DFT results

We ran HSE06@PBE on the (11-20) surface of MgZnO2 in P3m1 (6.6 Å film) and found that its ionization energy is 7.30 eV.
When the (100) ordered Ga0.5Al0.5 surface in C2/m, no. 12 (t_film = 18.9 Å) is calculated with DFT-PBEsol, the specific surface energy is 0.73 J/m².
We ran DFT (r2SCAN) on a neutral Mg vacancy (site 2 of 2) in Mg2CdZn3O6 in R3 (24-atom cell, from the pure elements) (remark: doubtful: it includes the strain energy of another functional's geometry) and found that its defect formation energy is 9.14 eV.
We ran PET-MAD-S 1.6 (machine-learned potential) on ordered AlP0.5As0.5 in R3m, no. 160 and found that its volume per atom is 21.7 Å^3/atom.